First-principles data

Compound; Symmetry; Method; Result; experimental value
YPd4Al8; I4/mmm; BEEF-vdW; "ρ 5.66 g cm⁻³; energy above the lowest-energy combination of other phases 25 meV per atom; Fermi-level density of states 0.29 per eV per atom"; -
molybdenum nickel boride; Immm, No. 71; r²SCAN; "ρ 8.85 g cm⁻³; energy above the lowest-energy combination of other phases -24 meV per atom; E_coh 6.16 eV per atom; Fermi-level density of states 0.35 per eV per atom"; density 8.4 g/cm³
D019 Fe₃Ge; -; r²SCAN; "ρ 8.13 g cm⁻³; energy above the lowest-energy combination of other phases 37 meV per atom; E_coh 4.51 eV per atom; Fermi-level density of states 0.53 per eV per atom"; -
full-Heusler InHfPd₂; -; r²SCAN; "ρ 12.02 g cm⁻³; energy above the lowest-energy combination of other phases -25 meV per atom; E_coh 4.99 eV per atom; Fermi-level density of states 0.55 per eV per atom"; -
orthorhombic calcium zirconium oxide; Pnma, No. 62; r²SCAN; "ρ 4.62 g cm⁻³; energy above the lowest-energy combination of other phases -20 meV per atom; E_coh 6.85 eV per atom"; density 4.621 g/cm³ (perovskite type, X-ray cell volume)
triiron carbide; P6₃22, No. 182; r²SCAN; "ρ 7.33 g cm⁻³; energy above the lowest-energy combination of other phases 149 meV per atom; E_coh 5.25 eV per atom; Fermi-level density of states 0.57 per eV per atom"; Fe3C (Pnma): density 7.69 g/cm³ (X-ray)
trigonal V₆C₅; -; r²SCAN; "ρ 5.69 g cm⁻³; energy above the lowest-energy combination of other phases -25 meV per atom; E_coh 6.67 eV per atom; Fermi-level density of states 0.51 per eV per atom"; -
Al₂Th₃C₂; I4/mmm, No. 139; r²SCAN; "ρ 8.71 g cm⁻³; energy above the lowest-energy combination of other phases 5 meV per atom; E_coh 6.20 eV per atom; Fermi-level density of states 0.30 per eV per atom"; -